Computed values

We ran r2SCAN on Ag2Ca5In (I4/mcm, #140) and found that its ΔEf is -0.36 eV atom⁻¹.

When Nb4PtTa (P21/m, #11) is calculated with r2SCAN, the Bader volume averaged over Ta sites is 17.5 Å3, the Bader volume averaged over Nb sites is 16.3 Å3 and the Bader volume averaged over Pt sites is 21.5 Å3.

When C10H10CoN4O4 (P21/c, #14) is calculated with r2SCAN+rVV10, the elastic stiffness constant C46 is 1.3 GPa.

We ran r2SCAN+U on Br5KPu (C2/c, #15) and found that its width of the fully spin-polarized energy window below the VBM is 0.16 eV and its conduction band edge splitting ΔEc between spin channels is 1.19 eV.

We ran r2SCAN+rVV10 on InLiTe2 (Pna21, #33) and found that its centre of gravity of the occupied Te 5p states with respect to the top of the valence band is -1.61 eV.

When Cu4Ga2ScTi (P4/mmm, #123) is calculated with r2SCAN, the NN Cu–Ga separation is 2.58 Å, the NN Ti–Cu separation is 2.58 Å and the NN Sc–Cu separation is 2.66 Å.

When Ag2Y5 (C2/c, #15) is calculated with r2SCAN, the ρλ along the worst axis is 63.6 ×10⁻¹⁶ Ω m².

We ran r2SCAN+rVV10 shifted to the HSE06 gap on La4N2STe2 (C2/m, #12) and found that its b-axis refractive index at 589 nm is 2.59, its 589 nm refractive index for polarization 9° off the c-axis is 2.96 and its n(589 nm) nearly ⊥ bc is 3.16.